Computed values

substitutional W at the Ir site 0.6 Å below the Si-terminated IrSi(011) surface (c > a > b cell setting) was studied in rev-vdW-DF2 (remark: this method missed its lab check on pure metals), where its substitution energy of W for Ir relative to bulk W and bulk Ir equals 2.05 eV and its energy of segregation from the corresponding site 3.5 Å deep to this site (negative if favorable) equals 0.41 eV. An O atom (bonded to 2 In and 2 Zn at 1.95 to 2.24 Å) in reduced-density amorphous InGaZnO₄ (ρ = 5.24 g cm⁻³) (undefected host, quenched structure no. 6) was studied in r2SCAN (remark: such values missed their lab check; a learned potential made the glass), where its ¹⁷O quadrupolar coupling constant C_Q equals 1.74 MHz and its quadrupole asymmetry parameter η equals 0.33. the reaction SiC* → C* + Si* on Si-terminated C54-TiSi2(111) was studied in harmonic transition-state theory on optB88-vdW//rev-vdW-DF2 (remark: the same calculation in rev-vdW-DF2 missed its lab check on barriers; the surface itself rearranges), where its log10(k_rev/s⁻¹) at 300 °C, per site at unit coverages equals 7.3. Within HSE06 ΔSCF on r2SCAN+rVV10 geometries, a C atom (in C4H12N2Zr; bonded to 3 H and N; one of 4 alike) of the adsorbed product of the step O-H* + O-Zr(NMe2)3* → (O)2Zr(NMe2)2* + HNMe2 (earlier: Zr(NMe2)4 binds at O-H and loses NMe2 as HNMe2) on amorphous SiO2 with 4.1 OH per nm² (coverage 0.69 per nm²) (remark: its lab check passed, but had no case like this; one small patch, and a learned potential made the glass; the surface is metastable, as it has a lower form; the product may have lower forms) is found to have a C 1s binding energy (referenced to the vacuum level of the adsorbate-free surface, calibrated to one measured line) of 291.19 eV. Within CCSD(T)//ωB97X-D3(BJ), dissociative electron attachment to gas-phase HC₃N yielding CHCC⁻ + N (parent molecule: cyanoacetylene) (remark: not checked against measurements; a ground state's spin is unsure) is found to have a thermochemical threshold E_th(0 K) of 6.48 eV. Within LAK on r2SCAN geometries, a Zn atom (bonded to 4 O; 3.43 Å from the defect) at an O vacancy holding one H (charge +1; as H on metal; the missing O was bonded to 4 Zn; nearest metals Zn at 2.1 Å, Zn at 2.3 Å, Zn at 2.4 Å, Zn at 2.6 Å and Zn at 3.3 Å) in amorphous 1:1:4 indium-gallium-zinc oxide (remark: such values missed their lab check; a learned potential made the glass; includes a lasting rearrangement of the glass; the sign means little, as η is near 1) is found to have a QCC C_Q for Zn-67 of 14.9 MHz. A C atom (in C6H18HfN3; bonded to 3 H and N; one of 6 alike) of the adsorbed product of the step O-H* + Hf(NMe2)4 → O-Hf(NMe2)3* + HNMe2 on (10-10) surface of AlN with one OH group bound to each outermost aluminum atom and one hydrogen atom to each outermost nitrogen atom (1.08 nm⁻² coverage) was studied in HSE06 ΔSCF on r2SCAN+rVV10 geometries (remark: its lab check passed, but had no case like this; the surface is metastable, as it has a lower form; the product may have lower forms), where its C 1s binding energy (referenced to the vacuum level of the adsorbate-free surface, calibrated to one measured line) equals 289.84 eV. Within ωB97M-V//ωB97X-D3(BJ), the gas-phase dissociation C2H5Br⁻ (in loosely held pieces) → CH2BrCH2⁻ (as loosely held pieces) + H (parent molecule: bromoethane) (remark: not checked against measurements) is found to have a ΔE of dissociation at 0 K of 1.53 eV. Within transition-state theory on ωB97M-V//r2SCAN+rVV10, the reaction PH3(g) + Cl* → PH2* + HCl(g) (exchange with a surface group; the two bonds swap partners) at a surface Si atom on Cl-terminated Si(110) (surface cell area 1.25 nm²) (remark: not checked against measurements; includes the strain of a crowded layer) is found to have a log10 of the reaction rate per free site in s⁻¹ from the gas at 1 Torr and 400 °C of -23.3, a log10 of the reaction rate per free site in s⁻¹ from the gas at 1 Torr and 600 °C of -17.5, a log10 of the reaction rate per free site in s⁻¹ from the gas at 1 Torr and 800 °C of -13.9 and a log10 of the reaction rate per free site in s⁻¹ from the gas at 1 Torr and 1000 °C of -11.4. a single gas-phase pair of neutral Ar and Y atoms (lowest state found, impact parameter b = 0, vs. E_cm) was studied in scalar-relativistic LDA (remark: not checked against measurements), where its minimum interatomic separation R_min in a collision at 1 eV equals 2.245 Å, its minimum interatomic separation R_min in a collision at 3 eV equals 1.997 Å, its minimum interatomic separation R_min in a collision at 10 eV equals 1.693 Å, its minimum interatomic separation R_min in a collision at 30 eV equals 1.398 Å, its minimum interatomic separation R_min in a collision at 100 eV equals 1.073 Å and its minimum interatomic separation R_min in a collision at 300 eV equals 0.805 Å. one In atom on suspended single-layer 1T-PtSe₂ with a closest-spaced pair of V_Se, one per face (relaxed adsorption geometry) was studied in r2SCAN+rVV10, where its net atomic charge of In from Bader analysis equals 0.53 e, its m_Hirshfeld(In) equals 0.05 μ_B, its total magnetic moment equals 1 μ_B and its shortest In–Pt interatomic distance equals 2.92 Å. Within LAK on r2SCAN geometries, an O atom (bonded to 1 In, 1 Ga and 2 Zn; 3.70 Å from the defect) at an O vacancy holding two H (charge +2; as one H on metal and a hydroxyl; the missing O was bonded to 1 In and 3 Zn; nearest metals Zn at 1.7 Å, Zn at 2.2 Å, Zn at 2.2 Å, In at 2.5 Å and Zn at 3.0 Å) in amorphous 2:1:3 indium-gallium-zinc oxide (remark: such values missed their lab check; a learned potential made the glass) is found to have a ¹⁷O quadrupolar coupling constant C_Q of -3.05 MHz.